* unimolecular decomposition of isolated Ni(PF3)⁺ to PF3 and Ni⁺: ωB97M-V//ωB97X-D3(BJ) (remark: not checked against measurements; unsure, as CCSD(T) disagrees; the double hybrid and the other functionals disagree) fragmentation energy at 0 K 1.63 eV
* the gas-phase dissociation HfCl3(OCH2CF3)⁻ → HfCl3 + OCH2CF3⁻: ωB97M-V//ωB97X-D3(BJ) (remark: not checked against measurements) fragmentation energy at 0 K 3.87 eV